First-principles data

α-cristobalite SiO2 (101) with silanol number αOH = 4.9 nm⁻² (single silanols), O atom (in a molecule with no bond to the surface; bonded to C; accepting 2 H bonds from O) of intact adsorbed tBuCOOH, adsorbate coverage of 0.61 per nm² by r2SCAN on r2SCAN+rVV10 geometries → Bader charge of O (ground state) -1.25 e, Bader charge of O (with the core hole, counting its charge) -0.71 e, adsorbate's gain of Bader electrons with the core hole (which overstates the charge transfer) 0.10